formula & space group & method & calculated band gap [eV] \\
\hline
ordered YCoSi0.5Ge0.5 & Imma & DFT (LDA) & 0.00 \\